## underdense amorphous InGaZnO4 of density 5.24 g/cm³, O atom (bonded to 2 In and 1 Zn; 3.59 Å from the defect) at an O vacancy holding one H (charge +1; as H on metal; the missing O was bonded to 2 Ga and 1 Zn; nearest metals Ga at 1.8 Å, Ga at 2.1 Å, Zn at 2.7 Å, In at 3.6 Å and In at 3.9 Å)
DFT-r2SCAN results
remark: such values missed their lab check; a learned potential made the glass
nuclear quadrupole coupling constant C_Q of ¹⁷O: 3.70 MHz
ηQ: 0.71